DFT results

compound & symmetry & case & functional & result \\
\hline
Co2FeAl & Fm-3m & Ge substituting for Co, 1 in 16 & PBEsol & electronic DOS in a window of about ±0.4 eV centered on the Fermi energy 0.600 states/eV per atom; spin polarization ratio near the Fermi energy -33.47 %; total spin moment per cell 39.74 μ_B; maximum site-projected spin moment 2.765 μ_B \\
RuFeLaGe$_{2}$ & I$\bar{4}$m2 & neutral vacancy on the Ge sublattice, supercell of 25 atoms & r2SCAN & electronic DOS in a window of about ±0.4 eV centered on the Fermi energy 0.690 states/eV per atom; spin polarization ratio near the Fermi energy -8.07 %; total spin moment per cell 10.16 μ_B; maximum site-projected spin moment 2.661 μ_B \\
NbAgIn2 & P4/mmm & Cu substituting for Ag, 1 in 8 & r²SCAN+D3(BJ)-ATM & electronic DOS in a window of about ±0.4 eV centered on the Fermi energy 0.306 states/eV per atom \\
Au$_{4}$Y$_{2}$MgCa & R$\bar{3}$m & - & rev-vdW-DF2 & electronic DOS in a window of about ±0.4 eV centered on the Fermi energy 0.565 states/eV per atom \\